Calculated properties

YScCu [P31m] was studied in HISS, where its electronic density of states near the Fermi level (within about 0.4 eV) equals 0.433 states/eV per atom.

Within PET-OMAD-S (machine-learned potential), YMoN3 [C2/c] is found to have a ΔEf of -1.03 eV/atom.

Within hybrid DFT (HSE06), the (010) surface of Nb5Ge [Cmmm] (6.8 Å film) is found to have an electronic density of states near the Fermi level (within about 0.2 eV) of 0.840 states/eV per atom.

The (110) surface of Mg3Zn2Sn [P4/mmm] (11.7 Å film) was studied in BEEF-vdW, where its E_vac − EF equals 4.07 eV.

a (0 1 0)-oriented In5PAsSb3 surface [Imm2] (d_slab = 6.7 Å) was studied in optPBE-vdW, where its calculated minimum direct energy gap equals 0.376 eV.

Within DFT (PBEsol), a Ru dopant on a Rh site (Ru_Rh) (site 1 of 2) in Ti2CrRh2CoAl2 [P-4m2] (substituted fraction x = 1/8) (remark: doubtful) is found to have an electronic density of states near the Fermi level (within about 0.4 eV) of 0.561 states/eV per atom, a net spin magnetisation per cell of 4.89 μ_B and a maximum local spin moment of 1.773 μ_B.

Neutral antisite Y on the Pt sublattice (Y_Pt) in CaYPt2 [P4/mmm] (32-atom supercell, referenced to the pure elements) was studied in BEEF-vdW (remark: doubtful: it includes the strain energy of another functional's geometry), where its energy of formation equals 3.44 eV.

A neutral Cs vacancy in CsCuS [Cmcm] (36-atom cell, from the pure elements) was studied in DFT (r2SCAN), where its energy of formation equals 2.79 eV.